perovskite MoCaO3(2 1 0); DFT (PBEsol); work function φ: 3.75 eV
HfCoGa (P-62m), (30-32) surface; r2SCAN meta-GGA; work function φ: 4.18 eV
InNiHo2(1 1 1) (Cmcm), without spin polarization; r2SCAN meta-GGA; work function φ: 3.51 eV
Pd5Ca6(0 1 1) (Immm); r2SCAN meta-GGA; work function φ: 2.69 eV
Ni3SrGe2(11-20) (P6_3/mmc), without spin polarization; r2SCAN meta-GGA; work function φ: 3.65 eV
Hg2Ca(11-22) (P6/mmm); r2SCAN+rVV10; work function φ: 3.36 eV
SnAgYSb(1 1 2) (P4/nmm); r2SCAN meta-GGA; work function φ: 4.24 eV
Ti5O2 (C2/c), (001) surface; r2SCAN meta-GGA; work function φ: 3.04 eV
GaY6Te2S3(1 3 1) (C2/m); r2SCAN+rVV10; work function φ: 2.96 eV
Cu3RhMg2(02-21) (R-3m); r2SCAN+rVV10; work function φ: 4.13 eV
Sn3Zr5O(11-22) (P6_3/mcm); r2SCAN+rVV10; work function φ: 3.87 eV
ScSi2 (scandium disilicide) (Cmcm), (0 2 1) facet; r2SCAN meta-GGA; work function φ: 4.37 eV
Ti6ON2 (Pnnm), (013) surface; r2SCAN meta-GGA; work function φ: 3.12 eV
La3TeS2(10-12) (P-3m1); r2SCAN meta-GGA; work function φ: 2.38 eV
Co5Ni4 (I4/mmm), (411) surface; r2SCAN meta-GGA; work function φ: 4.65 eV
FeMo4Ta5(1 0 5) (P4/mmm); r2SCAN meta-GGA; work function φ: 4.63 eV